Simulation summary

| Crystal | Space group | Case | Functional | Average nearest-neighbor outward relaxation at the defect site [Å] | Maximum host-atom displacement [Å] |
|---|---|---|---|---|---|
| AgInTe2 | P-4m2, #115 | neutral Te monovacancy, supercell of 32 atoms | r2SCAN | 0.047 | 0.688 |
| Hf2ZrNbN4 | P4/mmm, #123 | neutral Hf monovacancy, supercell of 32 atoms | r2SCAN | 0.036 | 0.137 |
| AgCrTiS4 | P2, #3 | neutral S monovacancy (next to 2 Ag, 1 Cr and 2 Ti), supercell of 28 atoms | r2SCAN | -0.370 | 1.906 |
| In6AlAs2Sb5 | Cm, #8 | neutral In monovacancy (site 4 of 6), supercell of 42 atoms | r2SCAN | -0.355 | 0.473 |
| Mg2YPd4Zn | R-3m | neutral Zn vacancy, 32-atom cell | r2SCAN | -0.006 | 0.157 |
| In8P4As3Sb | Cm, #8 | neutral In monovacancy (site 3 of 8), supercell of 32 atoms | r2SCAN | -0.161 | 0.231 |
| Hf4InN3 | P63/mmc, #194 | neutral In-on-Hf antisite (6-fold site), supercell of 48 atoms | r2SCAN | 0.017 | 0.044 |
| PtPd2Te3Se3 | P3m1 | neutral Pd vacancy (site 1 of 2), 36-atom cell | r2SCAN | 0.079 | 0.248 |